Computed values

We ran DFT (r2SCAN) on vacancy-mediated migration of rhodium in nickel disilicide (NiSi2) (Fm-3m, No. 225) (on Si's site, paired with a vacancy of Si) and found that its Q_Bader(Rh), lowest-energy state is -0.63 e, its magnetic moment of Rh in the lowest-energy state is 0 Bohr magnetons, its ΔV_rel (ground state) is -11.7 Å3, its shortest Rh-Si distance in the lowest-energy state is 2.52 Å and its shortest Rh-Ni distance in the lowest-energy state is 2.57 Å.

When a surface Rh atom (bonded to 9 Rh, and to Zn of the adsorbate; level with the adsorbate-free surface's top heavy atom; one of 3 alike) beside the adsorbed product of the step ZnEt* → Zn* + Et* (earlier: ZnEt2 dissociates at its bond to Et) on clean Rh(111) surface (coverage 1.01 per nm²) is calculated with r²SCAN on r²SCAN+rVV10 geometries (remark: the product may have lower forms), the initial-state Bader charge of Rh (no core hole) is -0.13 e and the Bader charge on Rh in the core-hole state, including the charge of the hole is -0.23 e.